Formula, Case, Method, Electron affinity [eV]
CuCl2 (copper chloride), "sheet, +2% biaxial strain in its plane", r2SCAN, 6.3